Calculated properties

* Co substituting for Al at the Σ9 (221)[1-10] symmetric tilt grain boundary in CsCl-type NiAl, 1.35 solute atoms per nm²: DFT-r2SCAN (remark: not checked against measurements; a lower structure may exist) energy of segregation from the same kind of site in bulk NiAl to the most stable site (negative if bound) -0.21 eV